According to DFT-LDA, In5GaAs3PSb2 (P1) has an alloy formation enthalpy from the C222 parent compounds In$_5$GaP$_4$Sb$_2$ and In$_5$GaAs$_4$Sb$_2$ of 1.059 meV atom⁻¹.